Simulation summary

* In2SeS, sheet: RPBE (remark: doubtful) EA 4.26 eV
* (11-20)-oriented rhombohedral NaBiTe2 surface [R-3m, rhombohedral], 9.0 Å thick: AM05 EA 3.62 eV
* SrZrNi4P4 [C2/m], neutral O interstitial, 30-atom cell, from the pure elements: r²SCAN E_form -1.09 eV
* hexagonal RuIr [P-6m2, hexagonal]: PBE enthalpy of formation -0.03 eV atom⁻¹
* orthorhombic BaSi [Cmcm, orthorhombic]: PBE (remark: doubtful) average Fermi velocity 2.956 10⁵ m/s
* monoclinic CdZn3O4 [Cm, monoclinic], neutral Cd vacancy (VCd) (site 2 of 2), 32-atom host supercell, chemical potentials taken from the elemental phases: r²SCAN (remark: doubtful: it includes the strain energy of another functional's geometry) E_form 5.29 eV
* (001)-oriented monoclinic CoPtAl2 surface [P2_1, monoclinic], 9.4 Å thick: MACE-MPA-0 (machine-learned potential) surface energy γ 2.08 J/m^2
* (010)-oriented monoclinic CuGaSSe surface [Cc, monoclinic], 3.8 Å thick: PBEsol ⟨d_NN⟩ 2.241 Å, vertical distance between the film's topmost and bottommost nuclei 2.535 Å, min. internuclear distance 2.190 Å
* Mg3Sc, (111) film, about 8 Å thick, with Pt for the outermost Mg: r²SCAN density of states within about 0.2 eV of the Fermi energy 0.772 states/eV per atom
* rutile HfO2 [P42/mnm], N substituting for O, 1 in 16: SevenNet-0+D3(BJ) (machine-learned potential) energy of substitution 5.31 eV
* (110)-oriented B2 KCl surface, 7.9 Å thick: r²SCAN ⟨d_NN⟩ 3.239 Å, vertical distance between the film's topmost and bottommost nuclei 5.339 Å, min. internuclear distance 3.214 Å
* orthorhombic VTaSe4 [Cmmm, orthorhombic]: PBE enthalpy of formation -0.59 eV atom⁻¹